| formula | symmetry | theory | remark | highest spin magnetic moment among all atomic sites [μ_B] |
|---|---|---|---|---|
| MnHfBr₆ | R-3 | DFT (r2SCAN) | doubtful: two programs disagree under PBEsol | 4.605 |